{"compound": "LiHf2N3", "space_group": "Immm", "method": "DFT-PBE", "minimum directional electron effective mass [m_e]": 0.23, "electron effective mass in the heaviest direction [m_e]": 40.526, "electron DOS mass [m_e]": 0.977, "splitting between the lowest and next conduction bands at the conduction band minimum [eV]": 1.09, "minimum eigenvalue of the hole effective-mass tensor [m_e]": 0.705, "effective hole mass m_h* along the direction of largest mass [m_e]": 1.055}
{"compound": "orthorhombic RbBi2F7", "space_group": "#35", "method": "DFT-PBE", "minimum directional electron effective mass [m_e]": 0.38, "electron effective mass in the heaviest direction [m_e]": 5.18, "electron DOS mass [m_e]": 1.69, "splitting between the lowest and next conduction bands at the conduction band minimum [eV]": 0.37, "closest approach in energy of the next band to the lowest conduction band in the vicinity of the CBM [eV]": 0.16, "minimum eigenvalue of the hole effective-mass tensor [m_e]": 0.65}
{"compound": "triclinic PbInIBr2", "space_group": "#2", "method": "DFT (r2SCAN)", "minimum directional electron effective mass [m_e]": 0.57, "electron effective mass in the heaviest direction [m_e]": 1.52, "electron DOS mass [m_e]": 2.36, "splitting between the lowest and next conduction bands at the conduction band minimum [eV]": 0.42, "closest approach in energy of the next band to the lowest conduction band in the vicinity of the CBM [eV]": 0.06, "minimum eigenvalue of the hole effective-mass tensor [m_e]": 0.56}
{"compound": "monoclinic SrGa2GeO6", "space_group": "#12", "method": "DFT (r2SCAN)", "minimum directional electron effective mass [m_e]": 0.35, "electron effective mass in the heaviest direction [m_e]": 0.45, "electron DOS mass [m_e]": 0.38, "splitting between the lowest and next conduction bands at the conduction band minimum [eV]": 3.08, "closest approach in energy of the next band to the lowest conduction band in the vicinity of the CBM [eV]": 2.94, "minimum eigenvalue of the hole effective-mass tensor [m_e]": 1.63}
{"compound": "LiSrSb", "space_group": "P-6m2", "method": "DFT (r2SCAN)", "minimum directional electron effective mass [m_e]": 0.51, "electron effective mass in the heaviest direction [m_e]": 0.847, "electron DOS mass [m_e]": 1.492, "splitting between the lowest and next conduction bands at the conduction band minimum [eV]": 3.20, "minimum eigenvalue of the hole effective-mass tensor [m_e]": 0.317, "effective hole mass m_h* along the direction of largest mass [m_e]": 0.767}
{"compound": "orthorhombic BaYInTe3", "space_group": "#44", "method": "DFT-PBE", "minimum directional electron effective mass [m_e]": 0.38, "electron effective mass in the heaviest direction [m_e]": 3.57, "electron DOS mass [m_e]": 1.88, "splitting between the lowest and next conduction bands at the conduction band minimum [eV]": 0.94, "closest approach in energy of the next band to the lowest conduction band in the vicinity of the CBM [eV]": 0.56, "minimum eigenvalue of the hole effective-mass tensor [m_e]": 0.20}
{"compound": "orthorhombic InCl", "space_group": "#63", "method": "DFT (r2SCAN)", "minimum directional electron effective mass [m_e]": 0.19, "electron effective mass in the heaviest direction [m_e]": 0.39, "electron DOS mass [m_e]": 0.50, "splitting between the lowest and next conduction bands at the conduction band minimum [eV]": 1.47, "closest approach in energy of the next band to the lowest conduction band in the vicinity of the CBM [eV]": 1.21, "minimum eigenvalue of the hole effective-mass tensor [m_e]": 0.19}
{"compound": "rhombohedral K3Cu3P2", "space_group": "#166", "method": "DFT (r2SCAN)", "minimum directional electron effective mass [m_e]": 0.38, "electron effective mass in the heaviest direction [m_e]": 0.71, "electron DOS mass [m_e]": 1.17, "splitting between the lowest and next conduction bands at the conduction band minimum [eV]": 1.36, "closest approach in energy of the next band to the lowest conduction band in the vicinity of the CBM [eV]": 1.20, "minimum eigenvalue of the hole effective-mass tensor [m_e]": 0.99}
{"compound": "trigonal CdSb2O6", "space_group": "#162", "method": "DFT-PBE", "minimum directional electron effective mass [m_e]": 0.23, "electron effective mass in the heaviest direction [m_e]": 0.26, "electron DOS mass [m_e]": 0.23, "splitting between the lowest and next conduction bands at the conduction band minimum [eV]": 3.93, "closest approach in energy of the next band to the lowest conduction band in the vicinity of the CBM [eV]": 3.83, "minimum eigenvalue of the hole effective-mass tensor [m_e]": 1.87}
{"compound": "monoclinic LiBiO2", "space_group": "#11", "method": "r2SCAN+rVV10", "minimum directional electron effective mass [m_e]": 0.23, "electron effective mass in the heaviest direction [m_e]": 1.68, "electron DOS mass [m_e]": 0.72, "splitting between the lowest and next conduction bands at the conduction band minimum [eV]": 0.28, "closest approach in energy of the next band to the lowest conduction band in the vicinity of the CBM [eV]": 0.01, "minimum eigenvalue of the hole effective-mass tensor [m_e]": 0.30}
{"compound": "rhombohedral K2Sn2O3", "space_group": "#166", "method": "DFT (r2SCAN)", "minimum directional electron effective mass [m_e]": 0.89, "electron effective mass in the heaviest direction [m_e]": 0.91, "electron DOS mass [m_e]": 0.83, "splitting between the lowest and next conduction bands at the conduction band minimum [eV]": 0.96, "closest approach in energy of the next band to the lowest conduction band in the vicinity of the CBM [eV]": 0.68, "minimum eigenvalue of the hole effective-mass tensor [m_e]": 7.01}
{"compound": "monoclinic FeP4", "space_group": "#15", "method": "DFT-PBE", "minimum directional electron effective mass [m_e]": 0.67, "electron effective mass in the heaviest direction [m_e]": 1.16, "electron DOS mass [m_e]": 1.51, "splitting between the lowest and next conduction bands at the conduction band minimum [eV]": 0.26, "closest approach in energy of the next band to the lowest conduction band in the vicinity of the CBM [eV]": 0.02, "minimum eigenvalue of the hole effective-mass tensor [m_e]": 0.23}